DFT results

- NiAl$_{2}$(010) [P2$_{1}$/m], slab thickness = 7.0 Å: optB88-vdW mean density of states in a window of roughly ±0.2 eV centred on E$_{F}$ 0.534 states/eV per atom
- CoFe, (11-20) slab, ~9 Å thick, outermost Fe replaced by Mo: DFT (PBE) (remark: doubtful) mean density of states in a window of roughly ±0.2 eV centred on E$_{F}$ 1.333 states/eV per atom, spin polarization ratio near the Fermi energy -14.98 %, max. atomic spin moment m$_{s}$ 2.218 μ_B
- Ti$_{3}$Cr$_{3}$S [Cm]: DFT (LDA) mean density of states in a window of roughly ±0.2 eV centred on E$_{F}$ 0.781 states/eV per atom
- AlB2-type scandium diboride(11-20), slab thickness = 4.7 Å: DFT (PBEsol) mean density of states in a window of roughly ±0.2 eV centred on E$_{F}$ 0.672 states/eV per atom
- RuRh(11-20) [R-3m], slab thickness = 8.0 Å: DFT (PBE) mean density of states in a window of roughly ±0.2 eV centred on E$_{F}$ 1.541 states/eV per atom
- LiAuAsCl(010) [Pmmn], slab thickness = 11.9 Å: DFT (PBEsol) mean density of states in a window of roughly ±0.2 eV centred on E$_{F}$ 0.231 states/eV per atom
- CoAg(11-20) [P-6m2], slab thickness = 6.7 Å: DFT (PBE) mean density of states in a window of roughly ±0.2 eV centred on E$_{F}$ 1.127 states/eV per atom, max. atomic spin moment m$_{s}$ 1.839 μ_B
- L10 TiGa(110), slab thickness = 9.8 Å: DFT (PBEsol) mean density of states in a window of roughly ±0.2 eV centred on E$_{F}$ 0.824 states/eV per atom